Simulation summary

Q: What does PBE+D3(BJ) give for a sheet of ZrSeTe in P3m1 (2 layers)?
A: The energy of cleavage is 0.51 J m-2.

Task: estimate the DFT (PBE) result for monoclinic InBiF4 in P2_1, monoclinic.
Answer: E_f -2.16 eV atom⁻¹